First-principles data

Crystal & Space group & Theory & ε$_{2}$^inter(0.5 eV) & ε$_{2}$^inter(0.75 eV) & ε$_{2}$^inter(1 eV) & ε$_{2}$^inter(1.25 eV) & ε$_{2}$^inter(1.5 eV) & ε$_{2}$^inter(2 eV) \\
\hline
InSn2Sb & I-42d & r²SCAN+rVV10 & 4.5 & 6.9 & 18 & 24 & 19 & 16 \\